Formula  System  Functional  Remark  out-of-plane zero-field polarization of the structure at the film center, relative to cubic fluorite [μC/cm²]  Electric displacement field (D) at the film midplane [μC/cm²]  Strain normal to the interface at the film's mid-thickness, taking bulk with the same in-plane lattice as zero [%]  Average out-of-plane polar off-centering of cations relative to anions in the bulk [angstrom]
MFM capacitor at V = 0 (film: Pca21 Hf₀.₅Zr₀.₅O₂ (001), both electrodes: RuO₂ (100) with O termination)  8 cation planes thick, ordered alloy, rutile RuO2 strained to fit the film, abrupt single-domain model, polarization counted from cubic fluorite, with 1/2 O added for each outermost cation at its top interface, polarized toward the top interface  r2SCAN+rVV10  not checked against measurements  58.4  59.6  -0.5  0.29